Computed values

[r2SCAN+rVV10] Al2SiO5 (space group Pnnm): energy of formation = -3.25 eV per atom [experimental value: formation enthalpy = -2587.5 kJ/mol, or -3.3522 eV/atom (andalusite, 298.15 K)]
[r²SCAN] CoNiGe (space group P63/mmc): energy of formation = -0.07 eV per atom
[PBEsol] Ni4Co5MgY2 (space group No. 160): energy of formation = -0.22 eV per atom
[r²SCAN] LuAlO2F2 (space group C2/c): energy of formation = -3.82 eV per atom